r²SCAN+rVV10 gives germanium(II) sulfide (GeS) in #62 a layer-to-layer distance in the crystal of 5.29 Å and a closest atomic contact between neighboring layers of 3.38 Å.

r²SCAN+rVV10 gives InGaBi2 in C2/m a layer-to-layer distance in the crystal of 11.93 Å and a closest atomic contact between neighboring layers of 3.50 Å.